Calculated properties

PET-OMat-S (machine-learned potential) gives a (110)-oriented dipotassium hexabromoosmate surface (space group C2/m) (slab thickness = 5.9 Å) a specific surface energy of 0.03 J m-2.

CAM-B3LYP gives a Sc substitutional on Zn in CZSiS (space group Pmn2_1) (sublattice concentration 1/4) a theoretical energy of the lowest unoccupied state relative to the highest occupied state of 3.911 eV, a net magnetic moment of the simulation cell (spin only) of 1 μ_B and a maximum site-projected spin moment of 0.669 μ_B.

GGA-PBEsol predicts that a (001)-oriented SrCuInSe3 surface (space group P2_1/m) (slab thickness = 17.0 Å) has an electron affinity of 4.72 eV.

optB86b-vdW predicts that a neutral Pt antisite on the Al site (next to 6 Al, 6 Ni and 2 Pt) in PtNi5Al6 (space group Pmmm) (24-site supercell, all Δμ = 0 relative to the elemental phases) (remark: doubtful: it includes the strain energy of another functional's geometry) has a formation enthalpy of 0.74 eV.

SCAN+rVV10 gives CeNi2Ge2 (space group I4/mmm) a density of states within about 0.4 eV of the Fermi energy of 1.222 states/eV per atom, a near-EF spin polarization of 40.00 % and a maximum site-projected spin moment of 0.623 μ_B.

SOGGA gives Sn substituting for Bi in Cs4Au2AsBi (space group Amm2) (1 in 4) (remark: doubtful: it includes the strain energy of another functional's geometry) an energy of substitution of 0.74 eV.

r²SCAN predicts that Sr4AgAu3Bi4 (space group P-43m) has a θD from the mean sound velocity of 154.6 K.

r²SCAN predicts that a (11-20)-oriented Hf2CN4 surface (space group P-3m1) (slab thickness = 7.0 Å) has an ionization potential (IP) of 5.17 eV.

GGA-PBEsol gives a (110)-oriented Heusler MnFe2Ge surface (slab thickness = 4.0 Å) a vacuum work function of 4.29 eV.

PET-MAD-S 1.6 (machine-learned potential) gives ZnCdSn6Te8 (space group I4/mmm) a ΔHf of -0.28 eV/atom.

r²SCAN gives a neutral H interstitial in RbPbSbCl6 (space group P312) (27-atom cell, from the pure elements) a formation enthalpy of 1.10 eV.

GGA-PBEsol predicts that MgZnTe2 (space group Pm) has a V/N of 30.6 Å³/atom.